r²SCAN on HSE06 geometries predicts that S on N's site next to Sc on Al's site in wurtzite AlN (P63mc) (charge 0, spin 1/2, about Cs symmetry, nucleus: S with 3 Al at 2.19 Å and 1 Sc at 2.39 Å, part of the defect, 2.39 Å from the atom with the most spin) has a quadrupole coupling constant (QCC) eQV_zz/h for sulfur-33 of 4.54 MHz and a net spin within the atom's Voronoi cell of 0.079 electrons.
PBEsol on HSE06 geometries predicts that B on Si's site next to S on O's site in α-quartz SiO2 (P3221) (charge +2, spin 1/2, about C1 symmetry, nucleus: S with 1 O at 1.58 Å and 1 Si at 2.36 Å, part of the defect and with the most spin) (remark: the sign means little, as η is near 1) has a quadrupole coupling constant (QCC) eQV_zz/h for sulfur-33 of -36.6 MHz.
HSE06 hybrid DFT predicts that the complex formed by a substitutional S dopant and a substitutional Sb dopant in diamond cubic Si (charge 0, spin 1/2, about C3v symmetry, nucleus: S with 3 Si at 2.31 Å, part of the defect, 2.31 Å from the atom with the most spin) (remark: the cell is far too small for this state) has a quadrupole coupling constant (QCC) eQV_zz/h for sulfur-33 of 28.3 MHz, an EFG asymmetry parameter η of 0.00, a net spin within the atom's Voronoi cell of 0.031 electrons, a l = 0 projected spin population in the atom's PAW sphere of 0.025 electrons, a p-orbital spin population in the atom's PAW sphere of -0.004 electrons and an integrated d spin density inside the atomic PAW sphere of 0.003 electrons.
r²SCAN on HSE06 geometries gives the complex formed by Na on the Zn site and S on the O site in wurtzite ZnO (charge 0, spin 1/2, about C3v symmetry, nucleus: S with 3 Zn at 2.28 Å and 1 Na at 2.60 Å, part of the defect and with the most spin) (remark: this charge is never the stable one) a quadrupole coupling constant (QCC) eQV_zz/h for sulfur-33 of -15.0 MHz and a net spin within the atom's Voronoi cell of 0.386 electrons.
HSE06 hybrid DFT gives the complex formed by S on the N site and a vacancy on the Ga sublattice in wurtzite GaN (P63mc) (charge -1, spin 1/2, about C1 symmetry, nucleus: S with 3 Ga at 2.24 to 2.27 Å, part of the defect, 3.08 Å from the atom with the most spin) a quadrupole coupling constant (QCC) eQV_zz/h for sulfur-33 of 6.26 MHz, an EFG asymmetry parameter η of 0.13, a net spin within the atom's Voronoi cell of 0.024 electrons, a l = 0 projected spin population in the atom's PAW sphere of 0.003 electrons, a p-orbital spin population in the atom's PAW sphere of 0.015 electrons and an integrated d spin density inside the atomic PAW sphere of 0.001 electrons.
r²SCAN on HSE06 geometries predicts that the complex formed by a substitutional S dopant and a substitutional S dopant in cubic C (Fd-3m) (charge -1, spin 1/2, about Cs symmetry, nucleus: S with 6 C at 1.66 to 2.10 Å and 1 S at 2.35 Å, part of the defect and with the most spin) has a quadrupole coupling constant (QCC) eQV_zz/h for sulfur-33 of 30.7 MHz and a net spin within the atom's Voronoi cell of 0.287 electrons.
PBEsol on HSE06 geometries predicts that the complex formed by S on the O site and Sr on the Hf site in monoclinic HfO2 (P21/c) (charge +1, spin 1/2, on the O site with 3 Hf at a mean 2.08 Å, about C1 symmetry, nucleus: S with 2 O at 1.66 to 2.03 Å, 3 Hf at 2.49 to 3.31 Å and 1 Sr at 2.74 Å, part of the defect and with the most spin) (remark: this charge is never the stable one) has a quadrupole coupling constant (QCC) eQV_zz/h for sulfur-33 of -45.8 MHz and a net spin within the atom's Voronoi cell of 0.443 electrons.
r²SCAN on HSE06 geometries predicts that the complex formed by Ga on the Si site and S on the C site in 4H-SiC (P63mc) (4H polytype, charge 0, spin 1/2, on the hexagonal site of C and the hexagonal site of Si, about C1 symmetry, nucleus: S with 3 Si at 2.16 to 2.19 Å and 1 Ga at 2.28 Å, part of the defect, 2.19 Å from the atom with the most spin) (remark: may not be the lowest state of this charge; the cell is far too small for this state; sensitive to the k-mesh) has a quadrupole coupling constant (QCC) eQV_zz/h for sulfur-33 of 6.33 MHz and a net spin within the atom's Voronoi cell of 0.024 electrons.